DFT results

tetragonal O4SiW (I-4m2) | PW91 (remark: doubtful) | directional harmonic mean hole mass ⟨1/mh*⟩⁻¹ 2.421 m_e
rhombohedral ordered AlP0.5As0.5 (R3m) | DFT (PBE) | directional harmonic mean hole mass ⟨1/mh*⟩⁻¹ 0.277 m_e | Hill shear modulus 43.11 GPa | isotropic Young's modulus in the Voigt–Reuss–Hill (VRH) scheme 108.5 GPa | stiffness matrix element C11 140.0 GPa | stiffness matrix element C12 46.29 GPa
trigonal ordered GaP0.5As0.5 (P3m1), +1.6% uniaxial strain along [0001] | DFT-LDA | directional harmonic mean hole mass ⟨1/mh*⟩⁻¹ 0.165 m_e | energy relative to the unstrained structure 2.707 meV per atom | uniaxial stress σ (positive in tension) 2.682 GPa
monoclinic ordered Hf0.25Ti0.75O2 (Cm), -2.4% biaxial strain in the (001) plane | GFN1-xTB (tight binding) (remark: doubtful) | directional harmonic mean hole mass ⟨1/mh*⟩⁻¹ 3.639 m_e
Hg2ZnTe3 (C2) | DFT (PBEsol) (remark: doubtful: the gap is so narrow that the bands may be inverted) | directional harmonic mean hole mass ⟨1/mh*⟩⁻¹ 0.413 m_e
SiO2 (P6422), +1.5% uniaxial strain along [1-100] | GLLB-SC (remark: doubtful) | directional harmonic mean hole mass ⟨1/mh*⟩⁻¹ 3.036 m_e
monoclinic ordered Ba0.5Sr0.5TiO3 (Pm), -1.2% biaxial strain in the (001) plane | DFT (PBE) (remark: doubtful) | directional harmonic mean hole mass ⟨1/mh*⟩⁻¹ 1.317 m_e
orthorhombic ordered Hf0.5Zr0.25Ti0.25O2 (Pmm2) | DFT (PBE) | directional harmonic mean hole mass ⟨1/mh*⟩⁻¹ 2.886 m_e
Ga2O3 (Pbcn), +1.2% biaxial strain in the (001) plane | DFT (PBEsol) | directional harmonic mean hole mass ⟨1/mh*⟩⁻¹ 1.592 m_e | energy relative to the unstrained structure 3.151 meV per atom | mean biaxial stress (tension positive) 4.695 GPa
Na2SnAs2 (Ibam) | SCAN | directional harmonic mean hole mass ⟨1/mh*⟩⁻¹ 0.458 m_e
CdS (P63mc) | revTPSS | directional harmonic mean hole mass ⟨1/mh*⟩⁻¹ 0.331 m_e; vs experimental value: CdS (wurtzite, zincblende): hole mass = 0.8 m_e (300 K)
trigonal ordered Cd0.25Zn0.75S (P3m1), -2.4% uniaxial strain along [1-100] | DFT (PBE) | directional harmonic mean hole mass ⟨1/mh*⟩⁻¹ 0.497 m_e
monoclinic Ga5InS6 (Cm) | r²SCAN+D3(BJ) | directional harmonic mean hole mass ⟨1/mh*⟩⁻¹ 0.458 m_e
ScGaAl2O6 (R3), +3.6% biaxial strain in the (10-10) plane, other dimensions held | DFT-LDA (remark: doubtful) | directional harmonic mean hole mass ⟨1/mh*⟩⁻¹ 1.248 m_e
rhombohedral Bi2MgO6Ti (R3), +1.6% biaxial strain in the (0001) plane, other dimensions held | DFT-LDA (remark: doubtful) | directional harmonic mean hole mass ⟨1/mh*⟩⁻¹ 1.478 m_e
orthorhombic GeO6Si2 (C222), -0.5% biaxial strain in the (001) plane | DFT (PBEsol) (remark: doubtful) | directional harmonic mean hole mass ⟨1/mh*⟩⁻¹ 2.872 m_e
LaAlTa2O8 (P2) | DFT (PBE) | directional harmonic mean hole mass ⟨1/mh*⟩⁻¹ 2.250 m_e
orthorhombic tantalum(V) oxide (Pmmn), +1.5% uniaxial strain along [001] | DFT (PBE) | directional harmonic mean hole mass ⟨1/mh*⟩⁻¹ 2.295 m_e
orthorhombic BiI4Li (Imma), -0.5% biaxial strain in the (001) plane | DFT (PBE) (remark: doubtful) | directional harmonic mean hole mass ⟨1/mh*⟩⁻¹ 1.516 m_e
MgSnO2 (P4mm) | PBEsol+D3 | directional harmonic mean hole mass ⟨1/mh*⟩⁻¹ 0.936 m_e
B2 rubidium bromide, +2.25% uniaxial strain along [110], other dimensions held | PW91 (remark: doubtful) | directional harmonic mean hole mass ⟨1/mh*⟩⁻¹ 1.157 m_e
cubic ZrO2 (Fm-3m), at 2.5 GPa | DFT (PBE) | directional harmonic mean hole mass ⟨1/mh*⟩⁻¹ 0.709 m_e
MgSn2ZnO4 (P4mm) | r²SCAN+rVV10 | directional harmonic mean hole mass ⟨1/mh*⟩⁻¹ 0.643 m_e
moschelite (mercury(I) iodide), at 1 GPa | DFT-LDA | directional harmonic mean hole mass ⟨1/mh*⟩⁻¹ 0.398 m_e
tetragonal InN4Sc2Y (I4/mmm) | DFT (PBE) (remark: doubtful) | directional harmonic mean hole mass ⟨1/mh*⟩⁻¹ 0.535 m_e
orthorhombic Ba2O6SnTi (Pmm2), -0.8% uniaxial strain along [001] | r2SCAN meta-GGA (remark: doubtful) | directional harmonic mean hole mass ⟨1/mh*⟩⁻¹ 1.150 m_e
Na3V6N11 (P4bm), -3% uniaxial strain along [100] | r²SCAN+D3(BJ) | directional harmonic mean hole mass ⟨1/mh*⟩⁻¹ 1.670 m_e | energy relative to the unstrained structure 2.641 meV per atom | uniaxial stress σ (positive in tension) -2.034 GPa
LaCuS2 (P21/c), -1% uniaxial strain along [010] | DFT (PBE) | directional harmonic mean hole mass ⟨1/mh*⟩⁻¹ 0.500 m_e | energy relative to the unstrained structure 0.655 meV per atom | uniaxial stress σ (positive in tension) -1.008 GPa
GeSi4C5 (I-4m2), +1.2% uniaxial strain along [110] | DFT (PBEsol) (remark: doubtful) | directional harmonic mean hole mass ⟨1/mh*⟩⁻¹ 0.461 m_e
rhombohedral GeO3Ti (R-3), -1% biaxial strain in the (0001) plane | MS2 | directional harmonic mean hole mass ⟨1/mh*⟩⁻¹ 0.597 m_e
ordered Hf0.5Zr0.5S2, two-dimensional (2D) nanosheet | optB86b-vdW | directional harmonic mean hole mass ⟨1/mh*⟩⁻¹ 0.260 m_e
monoclinic GeSi11 (C2) | r²SCAN+rVV10 | directional harmonic mean hole mass ⟨1/mh*⟩⁻¹ 0.212 m_e